Calculations on cubic GaNi2Mg (Pm-3m, no. 221) with r2SCAN+rVV10 yield an atomic volume of 12.6 Å^3/atom.
With DFT (PBEsol), we obtain for rhombohedral RbBrF2 (R-3m, no. 166) a harmonic mean of the directional hole effective masses of 2.712 m_0, a C11 of 21.01 GPa, a C12 of 11.85 GPa, a C13 of 13.08 GPa and a C33 of 22.90 GPa.
Calculations on trigonal ZnHg2Sb2 (P3m1, no. 156) ((0001) in-plane biaxial strain of +1%) with LAK yield an electronic density of states near the Fermi level (within about 0.2 eV) of 0.390 states/eV per atom.
Calculations on TiNb5Ge3 (R3) with PET-OMat-S (machine-learned potential) yield a C11 of 191.8 GPa, a C12 of 111.7 GPa, a C13 of 105.2 GPa, a C33 of 249.3 GPa and a C44 of 44.33 GPa.
With r2SCAN+D3(BJ), we obtain for C10H6Cl2AuI4N2 (P-1) a cell length a of 6.744 Å, a cell parameter along the b axis of 8.584 Å, a c of 8.827 Å, a ρ of 3.469 g/cm^3, an average nearest-neighbor distance of 1.465 Å and a shortest bond length from H to its first coordination sphere of 1.080 Å.
With WC+U, we obtain for FrCrS2 (R-3m) (spins parallel) a largest single-site spin moment (m_max) of 3.094 Bohr magnetons.
Calculations on tetragonal WZr4C4 (I4/m, no. 87) with MS1 yield an electronic density of states near the Fermi level (within about 0.2 eV) of 0.392 states/eV per atom.
With PET-OMat-S (machine-learned potential), we obtain for hexagonal Zn5Cd (P-62m, no. 189) a lowest optical phonon frequency at Γ (imaginary shown as negative) of 81.31 cm⁻¹.
Calculations on orthorhombic CoAlNbTi3 (Amm2, no. 38) with PET-OMat-S (machine-learned potential) yield a K0 of 123 GPa.
With PET-MAD-S 1.6 (machine-learned potential), we obtain for Y2NBi (P4/nmm) a formation enthalpy of -1.53 eV per atom.
With DFT (PBEsol), we obtain for Sr2MgPBi (P4/mmm) a formation enthalpy of -0.77 eV per atom.
Calculations on cubic CuTa (Pm-3m, no. 221) with DFT (PBEsol) yield a Poisson's ratio from the Hill-averaged bulk and shear moduli of 0.410.
Calculations on tetragonal Hf2GaRbO6 (P4/mmm, no. 123) with DFT (PBEsol) (remark: without LO-TO splitting) yield a highest-frequency Γ mode without LO–TO splitting of 758 cm⁻¹.
With DFT (PBEsol), we obtain for rhombohedral Mo2VTiO6 (R3, no. 146) (uniaxial [0001] strain of +1%) (remark: doubtful) an atomic volume of 10.2 Å^3/atom.
Calculations on TiNbV2N4 (P4/mmm) (+1% biaxial strain in the (110) plane) with DFT (PBEsol) yield an atomic volume of 9.4 Å^3/atom.
With r2SCAN meta-GGA, we obtain for orthorhombic NiCrW (Imma, no. 74) a formation enthalpy of 0.17 eV per atom.
With DFT (PBEsol), we obtain for rhombohedral HfBi2BaO6 (R3, no. 146) (under +1.5% shear between [0001] and [1-100]) an energy difference ΔE with respect to the unstrained lattice of 0.288 meV per atom and a shear stress of 0.393 GPa.
With SevenNet-l3i5 (machine-learned potential), we obtain for rhombohedral Sc2SnTe4 (R-3m, no. 166) (remark: doubtful: it includes the strain energy of another functional's geometry) a total-energy difference E − E_I-4m2 of 447.9 meV per atom.
Experiment gives unstrained Ne (solid, Fm-3m) a band gap of 21.4 eV (between occupied and unoccupied single-particle bands). Calculations on cubic Ne (Im-3m, no. 229) ((001) in-plane biaxial strain of +3%) with HSE06+D3 yield a calculated bandgap energy of 14.68 eV.
With r2SCAN meta-GGA, we obtain for tetragonal ordered Sn0.625Si0.375 (P-4m2, no. 115) an atomic volume of 28.9 Å^3/atom.
With DFT (PBEsol), we obtain for hexagonal Zn4AuHf (P6/mmm, no. 191) (uniaxial [0001] strain of -1.6%) an electronic density of states near the Fermi level (within about 0.2 eV) of 0.346 states/eV per atom, an energy difference ΔE with respect to the unstrained lattice of 2.612 meV per atom and a uniaxial stress σ (positive in tension) of -2.842 GPa.
With DFT (PBEsol), we obtain for monoclinic Na2GeN2 (C2/m, no. 12) a calculated lowest direct bandgap of 0.598 eV.
With SCAN, we obtain for trigonal Fe5Ge (P-3m1, no. 164) (remark: doubtful) an atomic volume of 11.8 Å^3/atom.
With r2SCAN meta-GGA, we obtain for Zr4VO3N2 (R-3m) a net magnetic moment μ of 0.23 μ_B/atom.